Q: What does PET-OMAD-S (machine-learned potential) give for trigonal BaSi2(11-20) surface (6.1 Å film)?
A: The surface formation energy is 0.6 J/m².

Task: estimate the DFT (PBEsol) result for the (11-20) surface of CaHfO2F2 (R3m) (3.7 Å film).
Answer: surface formation energy 0.7 J/m²

Q: What does WC give for YScN2(110) surface (P4/mmm, #123) (4.7 Å film) (remark: doubtful: it includes the strain energy of another functional's geometry)?
A: The surface formation energy is 1.1 J/m².

Task: estimate the PBE+D3(BJ) result for the (100) surface of GeSiO4 (Cmmm) (6.1 Å film) (remark: doubtful: it includes the strain energy of another functional's geometry).
Answer: surface formation energy 1.3 J/m²

Task: estimate the PET-OMat-S (machine-learned potential) result for the (110) surface of FeB (I41/amd) (6.2 Å film).
Answer: surface formation energy 2.1 J/m²

Task: estimate the DFT (PBEsol) result for rhombohedral Bi(0001) surface (R-3m, #166) (7.8 Å film).
Answer: surface formation energy 0.3 J/m²
Measurements on Bi (phase not stated) find a mean surface energy of 0.55 J/m² (523 K, approximate value).

Q: What does DFT (PBE) give for the (001) surface of Li2TiF6 (P42/mnm) (9.1 Å film)?
A: The surface formation energy is 0.2 J/m².

Task: estimate the DFT (PBE) result for Nb2CN(11-20) surface (P3m1, #156) (6.5 Å film) (remark: doubtful: it includes the strain energy of another functional's geometry).
Answer: surface formation energy 1.5 J/m²

Task: estimate the DFT (PBE) result for NaBiTe2(11-20) surface (R-3m, #166) (4.5 Å film).
Answer: surface formation energy 0.2 J/m²

Q: What does DFT (PBEsol) give for InGa2P2As(100) surface (Imm2, #44) (4.0 Å film) (remark: doubtful: it includes the strain energy of another functional's geometry)?
A: The surface formation energy is 0.6 J/m².

Task: estimate the PET-OMat-S (machine-learned potential) result for the (11-20) surface of BaHfCCl (R3m) (5.4 Å film).
Answer: surface formation energy 0.5 J/m²

Q: What does DFT (r2SCAN) give for the (10-10) surface of VTaC2 (R-3m) (4.4 Å film)?
A: The surface formation energy is 3.7 J/m².